Q: What does r2SCAN+rVV10 give for the reaction In-O + NH3 → In-NH2 + H-O of one molecule with one In-O bond in amorphous InGaZnO4 (at one 2.09 Å bond picked for a low transition state, with the attacked In bonded to 5 O, and the leaving O to 1 Zn and 2 In at angles of 93° and 132° to the bond, before the molecule comes) (remark: a learned potential made the glass)?
A: The atoms-in-molecules (AIM) charge on the In undergoing attack is 1.92 e and the Bader charge of the leaving oxygen is -1.24 e.